Computed values

ZrTaCSi (R3m) / PET-OMAD-S (machine-learned potential) / volume 15 Å³ per atom